Simulation summary

compound, system, method, remark, solute segregation energy to the lowest-energy site from a substitutional site in bulk Mo (negative if bound) [eV]
P at the symmetric Σ7 [1̄11] tilt grain boundary on the (321) plane in bcc Mo, one solute atom per 0.93 nm², PBEsol, the same calculation in r2SCAN missed its lab check, -1.55